Computed values

NiCuNa2F6 [P2_1/c], element: Na
functional: r2SCAN
average sodium binding energy: 5.14 eV
average voltage for complete sodium deintercalation: 5.14 V
volume change upon sodium uptake relative to the sodium-free structure: 27.4 %
ΔE vs. competing phases (all Na extracted): 18 meV atom⁻¹
specific energy as a positive electrode material in sodium cells: 976 Wh/kg

NaV4O8 [I-4], element: Na
functional: r2SCAN
average sodium binding energy: 2.89 eV
average voltage for complete sodium deintercalation: 2.89 V
volume change upon sodium uptake relative to the sodium-free structure: 0.2 %
ΔE vs. competing phases (all Na extracted): 72 meV atom⁻¹
maximum strain on full Na extraction: 0.1 %